Relaxed structures from a DFT study of Si on Hf's site near the interface of amorphous HfO2 on amorphous InGaZn4O7

They can include metastable forms and reference structures, such as a clean host or a free molecule. Learned potentials proposed many of the starting structures, and made any amorphous part.

A periodic cell (Ga11Hf39In11O157SiZn44, charge +2), relaxed in r2SCAN:
263
Lattice="11 0 0 0 11 0 0 0 26.5684" pbc="T T T"
O 4.364 8.557 0.263
O 10.899 7.011 0.599
O 2.916 6.437 0.727
O 9.735 9.411 0.826
In 1.515 2.394 0.887
O 6.776 8.885 0.916
Zn 0.225 10.668 1.018
Zn 7.334 7.022 1.138
O 6.189 5.447 1.287
Zn 5.925 1.71 1.46
O 1.369 4.369 1.518
O 5.178 10.906 1.532
Zn 2.851 8.286 1.617
In 8.011 10.422 1.57
O 1.836 9.863 1.7
O 10.911 1.462 1.988
Zn 4.462 5.926 1.991
Zn 10.208 7.889 2.224
Zn 3.352 10.958 2.218
O 7.854 1.365 2.254
O 2.677 1.765 2.502
Zn 5.565 9.057 2.543
O 5.456 3.168 2.592
O 8.969 4.046 2.622
Ga 9.358 2.277 2.731
Zn 6.992 4.288 2.662
O 8.458 7.177 2.765
O 4.296 7.692 2.923
Zn 1.528 5.091 3.26
O 3.508 5.319 3.623
O 0.179 6.446 3.644
O 7.109 9.883 3.563
Zn 1.031 1.75 3.731
In 3.79 3.13 3.752
O 10.306 9.097 3.91
O 4.077 10.468 4.037
In 9.125 5.625 4.088
Zn 5.867 0.17 4.375
Zn 8.261 8.615 4.446
O 10.022 1.801 4.471
O 1.778 3.431 4.456
O 7.183 4.797 4.582
Ga 3.663 6.935 4.648
O 2.254 8.278 4.582
Zn 10.207 10.867 4.711
Ga 0.468 7.89 4.77
O 5.098 1.967 5.016
O 1.335 0.218 5.109
Ga 2.801 9.95 5.188
Zn 6.441 3.275 5.411
O 8.372 7.123 5.641
O 5.123 7.288 5.719
O 10.14 4.885 5.836
Zn 1.132 4.599 5.926
Zn 6.624 6.064 6.041
Zn 9.641 2.992 6.071
O 8.979 10.334 6.111
O 2.462 6.03 6.217
O 6.1 10.763 6.369
O 0.177 7.886 6.584
Zn 4.747 1.2 6.748
Ga 1.255 1.266 6.664
O 7.851 2.344 6.689
Zn 5.462 8.913 6.686
O 5.441 4.427 6.81
Ga 7.765 0.437 6.939
O 0.514 2.907 6.923
O 3.363 9.426 6.908
In 9.575 6.496 7.289
O 2.933 1.07 7.42
Zn 3.815 5.236 7.405
Zn 10.257 9.505 7.375
Zn 2.081 7.621 7.527
O 0.224 0.19 7.751
O 7.75 5.432 7.878
In 6.691 3.569 8.323
O 6.464 8.287 8.29
O 5.349 1.939 8.444
Ga 2.744 10.396 8.51
Zn 0.707 3.825 8.704
O 10.827 5.561 8.721
O 3.606 6.854 8.749
O 7.812 0.217 8.757
O 2.68 4.1 8.804
O 9.484 8.322 8.772
O 1.595 8.982 8.91
Zn 3.402 2.308 9.13
Zn 4.735 8.319 9.334
Ga 0.339 0.853 9.482
In 6.834 6.405 9.459
O 4.303 10.187 9.62
Zn 5.824 0.526 9.651
O 10.779 2.534 9.808
In 7.811 9.305 9.809
O 2.14 0.698 9.868
O 5.424 4.889 9.928
O 7.457 3.091 10.307
In 3.362 5.479 10.326
In 0.027 8.86 10.298
Zn 8.332 1.322 10.386
Ga 10.38 5.906 10.446
O 10.231 10.775 10.422
O 8.498 6.094 10.791
O 6.218 7.942 10.768
O 4.181 2.092 10.919
O 6.97 10.911 11.122
Zn 5.667 3.346 11.237
O 0.62 7.08 11.175
Zn 8.496 4.233 11.54
O 9.017 8.806 11.571
In 3.496 10.965 11.565
O 10.502 4.539 11.67
Zn 10.87 2.638 11.769
O 2.389 4.595 12.006
O 3.796 6.921 11.979
O 1.74 9.834 12.063
O 9.184 1.57 12.177
Zn 9.412 10.6 12.249
Zn 2.845 2.693 12.342
Zn 2.189 7.979 12.273
Ga 5.291 7.962 12.358
Zn 8.273 7.246 12.455
O 4.762 9.656 12.712
O 1.119 1.974 13.033
O 5.253 4.029 13.02
Zn 0.685 5.418 13.023
Zn 6.379 10.729 13.01
O 3.828 1.174 13.312
Zn 3.706 5.253 13.33
O 8.249 4.074 13.438
O 6.498 7.173 13.521
Zn 1.085 10.983 13.512
O 6.651 1.569 13.703
Ga 8.361 2.271 13.724
O 9.621 6.584 13.731
O 1.359 7.347 13.895
O 10.324 10.048 13.928
Zn 10.598 8.176 13.968
Zn 6.6 4.992 14.056
O 7.402 9.681 14.357
Hf 4.942 2.284 14.512
O 0.192 4.245 14.576
O 3.165 3.4 14.711
O 9.412 1.435 14.953
O 3.389 6.04 15.02
O 1.684 0.563 15.241
Hf 1.294 2.591 15.164
Hf 9.654 5.352 15.385
O 7.614 5.947 15.44
Hf 8.911 10.502 15.432
Hf 7.029 7.924 15.501
O 5.571 4.003 15.758
Hf 2.092 7.418 15.831
Zn 3.265 10.749 15.811
O 4.748 0.979 16.08
O 8.496 3.772 16.107
O 8.924 8.416 16.068
O 3.474 8.883 16.142
O 0.207 6.566 16.194
O 7.623 0.711 16.535
Hf 3.719 4.682 16.513
O 0.012 2.283 16.692
O 0.851 8.99 16.725
O 5.812 6.748 16.841
O 6.132 9.246 16.852
O 2.264 3.339 16.988
Hf 9.03 2.184 17.116
O 10.01 10.732 17.191
Hf 6.934 4.893 17.258
O 9.106 5.916 17.445
O 3.08 6.588 17.467
Hf 5.953 0.197 17.562
Hf 10.242 7.657 17.654
Si 0.535 10.322 17.654
Hf 4.607 8.075 17.757
O 1.469 0.536 18.101
O 4.92 4.472 18.178
O 7.488 3.046 18.322
Hf 0.958 2.596 18.48
O 10.229 3.628 18.54
O 4.468 10.053 18.636
O 8.616 8.401 18.859
O 5.212 1.653 19.031
O 0.12 9.378 19.001
O 7.311 0.119 19.093
O 9.715 1.145 19.091
O 7.302 5.796 19.125
O 0.035 6.541 19.185
O 2.149 4.114 19.402
Hf 9.275 5.134 19.461
O 5.318 7.557 19.663
Hf 9.074 10.241 19.654
Hf 4.185 3.654 19.841
Hf 7.054 2.068 20.151
Hf 7.363 7.542 20.222
Hf 4.295 0.132 20.325
O 9.078 1.338 20.406
Hf 1.478 5.714 20.416
O 0.546 2.3 20.529
O 2.44 7.612 20.6
O 8.359 3.769 20.735
O 3.43 2.015 20.788
O 2.292 10.791 20.751
Hf 1.173 9.186 20.92
O 5.801 3.465 21.008
O 10.674 4.796 21.055
O 3.582 5.28 21.112
O 8.803 6.528 21.082
O 7.996 9.466 21.238
O 10.467 10.268 21.248
O 5.993 0.59 21.374
Hf 4.455 7.329 21.529
O 4.535 9.479 21.632
Hf 9.924 2.868 21.699
Hf 1.795 1.504 21.862
O 10.928 7.813 22.14
O 6.412 7.864 22.146
O 1.439 5.787 22.474
O 7.864 2.273 22.629
Hf 6.273 10.025 22.648
O 5.495 5.69 22.687
Hf 9.904 5.97 22.723
O 10.962 1.445 22.906
Hf 6.587 3.924 22.873
O 1.718 9.416 22.924
Hf 9.602 9.507 22.889
O 1.996 3.267 22.986
Hf 3.271 4.818 23.188
O 10.228 3.975 23.416
O 8.027 5.351 23.416
O 3.522 7.181 23.363
O 4.702 3.345 23.642
Hf 1.453 7.498 23.593
O 8.11 10.628 23.572
O 2.53 0.84 23.668
O 8.772 7.831 23.663
Hf 6.84 6.944 24.06
O 5.663 0.479 24.201
O 5.86 8.768 24.503
Hf 7.743 1.335 24.646
Hf 0.495 2.493 24.579
O 10.879 6.562 24.627
O 10.702 9.443 24.615
Hf 4.054 1.8 24.871
O 2.445 5.613 24.92
Hf 1.844 10.351 24.851
O 7.19 3.417 24.952
O 9.534 1.913 25.132
Zn 9.078 3.944 25.117
O 5.452 5.98 25.28
O 2.125 8.37 25.333
O 2.367 2.799 25.608
Hf 3.851 7.161 25.57
Hf 9.763 7.951 25.733
O 3.608 10.913 25.763
O 0.822 0.734 25.949
O 10.913 3.991 25.922
O 8.064 6.927 25.875
Hf 5.512 10.09 26.113
O 7.259 0.259 26.293
Zn 5.898 4.276 26.259
O 5.114 2.483 26.396
Hf 1.085 5.548 26.497

A periodic cell (Ga11Hf39In11O157SiZn44, charge +2), relaxed in r2SCAN:
263
Lattice="11 0 0 0 11 0 0 0 26.5684" pbc="T T T"
O 4.371 8.578 0.17
O 10.945 7.072 0.569
O 2.934 6.446 0.665
In 1.521 2.47 0.807
O 6.761 8.937 0.93
O 9.724 9.463 0.877
Zn 0.176 10.75 1.044
Zn 7.336 7.08 1.133
O 6.179 5.514 1.316
Zn 5.92 1.75 1.419
O 1.319 4.42 1.452
Zn 2.846 8.324 1.49
O 5.169 10.944 1.541
O 1.844 9.914 1.56
In 7.995 10.472 1.587
O 10.896 1.539 1.99
Zn 4.433 5.982 1.964
Zn 3.328 0.006 2.172
Zn 10.194 7.908 2.193
O 7.825 1.402 2.307
O 2.659 1.823 2.444
Zn 5.54 9.106 2.541
O 5.451 3.191 2.588
O 8.943 4.087 2.631
Ga 9.336 2.321 2.739
Zn 6.969 4.325 2.669
O 8.448 7.218 2.777
O 4.249 7.753 2.881
Zn 1.499 5.117 3.201
O 3.476 5.363 3.597
O 0.155 6.465 3.634
O 7.074 9.914 3.585
Zn 1.018 1.79 3.688
In 3.769 3.167 3.717
O 10.29 9.125 3.908
O 4.035 10.525 4.015
In 9.099 5.657 4.088
Zn 5.829 0.22 4.361
O 1.754 3.467 4.425
Zn 8.238 8.628 4.425
O 9.996 1.833 4.482
O 7.154 4.826 4.598
Ga 3.646 6.985 4.6
O 2.228 8.305 4.585
Zn 10.18 10.9 4.688
Ga 0.443 7.909 4.754
O 5.061 2.014 5.023
O 1.312 0.251 5.081
Ga 2.778 9.983 5.17
Zn 6.41 3.31 5.423
O 8.329 7.147 5.652
O 5.094 7.318 5.694
O 10.107 4.906 5.832
Zn 1.097 4.624 5.896
Zn 6.587 6.091 6.047
Zn 9.608 3.018 6.068
O 8.958 10.364 6.1
O 2.429 6.036 6.233
O 6.058 10.808 6.376
Ga 1.233 1.293 6.635
O 0.145 7.888 6.567
O 7.814 2.375 6.715
Zn 5.44 8.943 6.661
Zn 4.713 1.263 6.758
O 5.418 4.446 6.845
Ga 7.741 0.465 6.909
O 0.494 2.931 6.921
O 3.353 9.434 6.885
In 9.538 6.505 7.283
Zn 10.247 9.519 7.335
O 2.903 1.071 7.398
Zn 3.773 5.233 7.408
Zn 2.055 7.616 7.504
O 0.197 0.22 7.729
O 7.718 5.441 7.923
O 6.427 8.287 8.28
In 6.653 3.58 8.365
O 5.279 1.964 8.509
Ga 2.725 10.399 8.466
O 7.764 0.23 8.732
Zn 0.712 3.826 8.696
O 10.742 5.504 8.716
O 9.46 8.328 8.727
O 2.678 4.08 8.83
O 3.568 6.828 8.787
O 1.563 8.994 8.861
Zn 3.368 2.294 9.214
Zn 4.697 8.299 9.311
Ga 0.334 0.864 9.458
In 6.804 6.395 9.507
Zn 5.822 0.464 9.565
O 4.279 10.177 9.603
In 7.783 9.293 9.747
O 2.141 0.707 9.84
O 10.866 2.547 9.89
O 5.416 4.852 9.991
In 10.989 8.861 10.253
Zn 8.303 1.306 10.386
O 7.432 3.078 10.371
In 3.359 5.427 10.361
Ga 10.319 5.847 10.439
O 10.184 10.801 10.364
O 8.464 6.08 10.849
O 6.159 7.952 10.764
O 4.091 2.081 11.08
O 0.573 7.044 11.083
O 6.941 10.899 11.079
Zn 5.638 3.304 11.316
O 8.965 8.822 11.487
In 3.457 10.946 11.525
Zn 8.456 4.236 11.611
O 10.464 4.511 11.736
Zn 10.875 2.591 11.843
O 1.682 9.799 11.879
O 2.351 4.543 12.035
O 3.784 6.858 12.013
Zn 2.164 7.966 12.07
O 9.161 1.577 12.188
Zn 9.459 10.588 12.198
Ga 5.271 7.902 12.37
Zn 2.782 2.635 12.495
Zn 8.297 7.328 12.493
O 4.743 9.624 12.731
Zn 0.688 5.517 12.932
Zn 6.433 10.692 12.931
O 5.238 4.038 13.099
O 1.019 1.811 13.273
Zn 3.626 5.207 13.43
O 3.729 0.932 13.475
O 6.483 7.091 13.502
O 6.535 1.597 13.553
O 8.236 4.098 13.551
Zn 1.14 10.759 13.601
Ga 8.255 2.251 13.688
O 1.468 7.186 13.682
O 9.539 6.681 13.827
O 10.279 9.977 13.833
Zn 6.545 5.066 14.058
Zn 10.758 8.12 14.222
O 7.232 9.628 14.387
O 3.091 3.279 14.5
Hf 4.904 2.248 14.57
O 0.145 4.501 14.638
O 2.218 9.743 14.835
Zn 4.104 10.309 14.755
O 9.147 1.394 14.998
Hf 1.163 2.921 15.098
O 3.336 5.965 15.192
Hf 9.395 5.371 15.372
Hf 2.458 7.827 15.393
Hf 8.863 10.333 15.38
O 4.538 8.481 15.513
O 7.415 5.952 15.625
Hf 6.653 7.904 15.572
O 5.398 3.841 15.881
O 4.992 0.786 15.977
O 0.548 7.635 16.034
O 8.699 8.36 16.14
O 8.389 3.799 16.209
O 0.027 2.149 16.491
O 10.62 10.132 16.475
Hf 3.724 4.758 16.74
O 7.832 0.392 16.789
O 2.145 3.519 16.871
O 5.493 6.462 16.991
Hf 8.999 2.12 17.085
O 6.328 9.097 17.25
O 9.801 5.972 17.279
Hf 6.754 4.674 17.404
Hf 10.261 7.945 17.516
O 2.76 7.647 17.589
Hf 5.969 0.148 17.681
Si 0.373 10.803 17.733
O 1.687 0.698 17.868
Hf 4.764 8.029 18.035
O 2.985 6.301 18.178
O 7.401 2.82 18.312
O 10.163 0.713 18.419
Hf 0.976 2.556 18.427
O 10.196 3.476 18.425
O 4.894 4.29 18.385
O 0.463 9.411 18.614
O 4.511 10.005 18.684
O 7.613 5.844 18.838
O 8.842 8.586 18.977
O 7.27 0.175 19.249
O 5.093 1.574 19.155
O 0.304 6.917 19.347
O 2.228 3.922 19.382
Hf 9.47 5.146 19.354
O 5.572 7.471 19.79
Hf 9.074 10.525 19.79
Hf 4.164 3.314 20.034
Hf 1.694 5.663 20.323
Hf 7.603 7.662 20.317
O 0.598 2.012 20.44
Hf 7.134 2.047 20.369
Hf 4.31 10.996 20.443
Hf 1.047 8.797 20.482
O 2.333 10.377 20.54
O 8.544 3.73 20.556
O 8.928 1.214 20.834
O 10.876 4.736 20.847
O 2.619 7.535 20.815
O 8.914 6.428 21.039
O 3.314 1.708 21.055
O 5.832 3.478 21.102
O 10.753 10.296 21.073
O 3.552 5.046 21.273
O 8.22 9.489 21.345
O 6.021 0.581 21.477
Hf 10.036 2.766 21.557
Hf 4.629 7.295 21.674
O 4.667 9.424 21.735
Hf 1.565 0.813 21.813
O 10.946 7.896 22.082
O 6.623 7.967 22.177
O 1.366 5.821 22.432
O 5.74 5.853 22.642
O 7.711 2.447 22.704
Hf 10.094 5.924 22.654
Hf 6.447 10.051 22.725
O 1.654 3.107 22.846
O 10.811 1.158 22.925
Hf 9.877 9.778 22.922
Hf 6.505 4.032 23.026
O 1.52 9.659 22.958
Hf 2.886 4.525 23.201
O 10.24 3.911 23.251
O 3.61 7.344 23.403
O 8.215 5.425 23.532
Hf 1.57 7.647 23.459
O 4.594 3.412 23.63
O 8.234 10.787 23.566
O 2.449 0.891 23.713
O 8.89 8.107 23.738
Hf 7.048 7.061 24.104
O 5.685 0.528 24.25
Hf 0.455 2.447 24.495
O 10.972 6.685 24.53
O 6.014 8.863 24.521
Hf 7.728 1.436 24.649
O 10.729 9.667 24.785
Hf 4.054 1.81 24.863
O 2.461 5.653 24.85
O 7.144 3.505 25.025
Zn 9.078 4.075 24.993
Hf 1.825 10.398 24.954
O 9.51 2.028 25.13
O 5.577 6.062 25.256
O 2.126 8.394 25.274
O 2.355 2.917 25.465
Hf 3.906 7.136 25.497
Hf 9.838 8.057 25.693
O 10.941 4.078 25.756
O 3.619 10.984 25.802
O 8.152 7.019 25.919
O 0.831 0.859 26.016
Hf 5.53 10.14 26.112
O 7.25 0.358 26.331
Zn 5.875 4.349 26.303
O 5.036 2.566 26.407
Hf 1.087 5.608 26.409

A periodic cell (Ga11Hf39In11O157SiZn44, charge +1, net moment 1 μB), relaxed in r2SCAN:
263
Lattice="11 0 0 0 11 0 0 0 26.5684" pbc="T T T"
O 4.384 8.526 0.202
O 10.921 7.036 0.588
O 2.934 6.414 0.698
In 1.542 2.402 0.834
O 9.734 9.433 0.839
O 6.772 8.895 0.937
Zn 0.223 10.689 1.015
Zn 7.34 7.034 1.132
O 6.186 5.459 1.295
Zn 5.918 1.704 1.425
O 1.353 4.364 1.492
Zn 2.866 8.288 1.541
O 5.166 10.898 1.538
In 8.007 10.434 1.577
O 1.843 9.859 1.671
O 10.922 1.485 1.987
Zn 4.457 5.944 1.984
Zn 10.21 7.898 2.211
Zn 3.343 10.961 2.213
O 7.853 1.369 2.278
O 2.68 1.778 2.477
O 5.471 3.143 2.603
O 8.962 4.047 2.634
Zn 5.56 9.072 2.558
Ga 9.362 2.279 2.732
Zn 6.987 4.285 2.663
O 8.463 7.185 2.767
O 4.279 7.708 2.91
Zn 1.525 5.082 3.236
O 3.508 5.322 3.614
O 0.185 6.444 3.64
O 7.103 9.891 3.587
Zn 1.032 1.759 3.711
In 3.792 3.13 3.744
O 10.313 9.095 3.914
O 4.076 10.483 4.037
In 9.119 5.631 4.086
Zn 5.864 0.188 4.39
O 1.779 3.434 4.449
Zn 8.267 8.617 4.445
O 10.019 1.797 4.478
O 7.168 4.802 4.592
Ga 3.664 6.938 4.642
O 2.257 8.281 4.603
Zn 10.217 10.863 4.728
Ga 0.47 7.884 4.769
O 5.087 1.973 5.039
O 1.338 0.226 5.11
Ga 2.805 9.959 5.186
Zn 6.435 3.279 5.42
O 8.367 7.123 5.641
O 5.13 7.296 5.708
O 10.133 4.885 5.822
Zn 1.126 4.607 5.923
Zn 9.636 2.997 6.068
Zn 6.613 6.06 6.057
O 9.009 10.314 6.139
O 2.472 6.023 6.227
O 6.108 10.783 6.393
O 0.191 7.868 6.585
Ga 1.256 1.273 6.666
O 7.845 2.344 6.705
Zn 5.481 8.918 6.681
Zn 4.758 1.233 6.788
O 5.407 4.395 6.835
Ga 7.794 0.431 6.937
O 0.513 2.912 6.922
O 3.383 9.434 6.902
In 9.557 6.5 7.291
O 2.933 1.082 7.42
Zn 3.791 5.218 7.449
Zn 10.311 9.488 7.428
Zn 2.098 7.65 7.51
O 0.211 0.214 7.757
O 7.698 5.439 7.872
In 6.668 3.563 8.348
O 6.48 8.294 8.288
O 5.32 1.931 8.531
Ga 2.769 10.417 8.493
Zn 0.683 3.773 8.723
O 10.692 5.429 8.697
O 7.844 0.217 8.76
O 3.599 6.887 8.754
O 9.539 8.278 8.79
O 2.645 4.119 8.853
O 1.592 9.029 8.887
Zn 3.399 2.342 9.212
Zn 4.76 8.337 9.331
Ga 0.343 0.807 9.508
In 6.795 6.389 9.476
Zn 5.913 0.447 9.614
O 4.328 10.208 9.605
In 7.91 9.276 9.803
O 2.161 0.717 9.865
O 10.776 2.483 9.866
O 5.349 4.91 9.959
O 7.422 3.088 10.338
Zn 8.351 1.338 10.419
In 3.236 5.583 10.362
Ga 10.314 5.862 10.416
In 0.173 8.818 10.437
O 10.277 10.71 10.466
O 8.448 6.065 10.817
O 6.25 7.955 10.766
O 0.663 6.927 11.043
O 4.103 2.144 11.058
O 7.065 10.888 11.124
Zn 5.619 3.393 11.264
In 3.509 0.024 11.531
Zn 8.454 4.225 11.591
O 9.06 8.762 11.573
O 10.461 4.513 11.707
Zn 10.839 2.613 11.824
O 2.38 4.601 12.036
O 3.813 6.973 12.025
O 1.737 9.888 12.075
O 9.178 1.542 12.233
Ga 5.32 8.005 12.347
Zn 9.383 10.548 12.295
Zn 2.79 2.718 12.482
Zn 8.249 7.272 12.466
O 4.871 9.747 12.606
Zn 2.495 8.255 12.767
Zn 0.693 5.484 12.928
Zn 6.516 10.732 13.033
O 5.258 4.085 13.072
O 1.053 1.926 13.169
Zn 3.712 5.316 13.317
O 3.758 1.058 13.426
O 8.221 4.054 13.482
O 6.583 1.611 13.649
O 6.473 7.226 13.558
Zn 1.005 10.947 13.592
Ga 8.321 2.239 13.769
O 9.463 6.668 13.837
O 1.261 7.157 13.788
O 10.291 10.022 13.965
Zn 6.617 5.047 14.085
Zn 10.617 8.145 14.137
O 7.507 9.736 14.427
Hf 4.934 2.373 14.546
O 3.092 3.349 14.629
O 3.139 8.865 14.588
O 0.162 4.345 14.679
Zn 3.637 10.665 14.885
O 9.365 1.414 15.02
O 3.392 6.008 15.044
Hf 1.182 2.699 15.174
Hf 9.585 5.457 15.45
O 1.726 0.366 15.459
O 7.509 5.994 15.541
Hf 6.898 8 15.537
Hf 2.171 7.505 15.692
Hf 9.023 10.475 15.669
O 5.479 3.995 15.829
O 4.638 1.004 16.019
O 8.443 3.846 16.113
O 0.177 7.022 16.109
O 8.691 8.461 16.294
O 7.434 0.753 16.429
O 10.958 9.742 16.547
Hf 3.664 4.734 16.608
O 5.668 9.304 16.62
O 10.963 2.23 16.682
O 2.153 3.441 16.934
Si 1.398 10.499 16.881
O 5.777 6.828 16.99
Hf 8.911 2.225 17.117
O 2.42 9.195 17.083
Hf 6.848 4.919 17.332
O 3.091 6.65 17.424
Hf 5.81 0.249 17.489
O 9.277 5.919 17.464
Hf 10.199 7.856 17.735
O 9.411 0.191 17.783
Hf 4.517 8.098 17.944
O 1.519 0.599 18.066
O 7.396 3.053 18.319
O 4.851 4.479 18.27
Hf 0.956 2.523 18.459
O 10.084 3.362 18.614
O 4.624 10.025 18.768
O 8.528 8.489 18.892
O 7.357 0.166 18.968
O 5.132 1.639 19.059
O 7.379 5.808 19.116
O 10.982 9.174 19.115
O 0.117 6.477 19.166
O 2.171 3.992 19.401
Hf 9.34 5.1 19.439
O 5.362 7.535 19.706
Hf 9.236 10.372 19.709
Hf 4.182 3.468 19.922
Hf 7.137 2.05 20.191
Hf 7.447 7.562 20.267
Hf 4.331 0.083 20.423
Hf 1.518 5.622 20.392
O 8.97 1.238 20.532
O 0.527 2.088 20.465
O 2.532 7.502 20.622
O 2.341 10.585 20.605
O 8.36 3.763 20.747
Hf 1.137 9.017 20.729
O 3.354 1.872 20.954
O 10.735 4.681 20.987
O 5.803 3.403 21.065
O 8.888 6.478 21.068
O 3.558 5.121 21.226
O 6.117 0.536 21.327
O 8.195 9.474 21.288
O 10.71 10.415 21.274
Hf 9.892 2.731 21.625
Hf 4.533 7.277 21.61
O 4.597 9.471 21.728
Hf 1.619 1.094 21.814
O 10.944 7.862 22.11
O 6.513 7.955 22.149
O 1.343 5.791 22.467
O 5.713 5.795 22.585
O 7.823 2.336 22.725
Hf 10.009 5.91 22.686
Hf 6.391 10.029 22.674
O 1.782 3.14 22.893
Hf 6.581 3.968 22.91
O 1.704 9.487 22.917
Hf 9.732 9.636 22.893
O 10.858 1.312 22.954
Hf 3.004 4.602 23.186
O 10.23 3.904 23.349
O 3.545 7.195 23.371
O 8.146 5.361 23.505
O 4.647 3.399 23.629
Hf 1.497 7.565 23.551
O 8.186 10.69 23.605
O 2.523 0.855 23.668
O 8.841 7.949 23.692
Hf 6.957 6.996 24.052
O 5.681 0.513 24.187
Hf 0.449 2.486 24.538
O 5.967 8.815 24.505
O 10.918 6.603 24.593
Hf 7.742 1.386 24.665
O 10.76 9.511 24.672
Hf 4.069 1.794 24.843
O 2.43 5.602 24.896
Hf 1.858 10.358 24.863
O 7.147 3.451 24.986
Zn 9.058 4.02 25.045
O 9.515 1.963 25.192
O 5.527 6.01 25.235
O 2.151 8.369 25.313
O 2.358 2.846 25.519
Hf 3.875 7.103 25.524
Hf 9.798 7.987 25.705
O 3.63 10.929 25.765
O 10.907 4.038 25.859
O 8.106 6.962 25.893
O 0.85 0.766 25.976
Hf 5.52 10.087 26.108
O 7.224 0.301 26.326
Zn 5.88 4.303 26.261
O 5.056 2.515 26.404
Hf 1.075 5.559 26.47
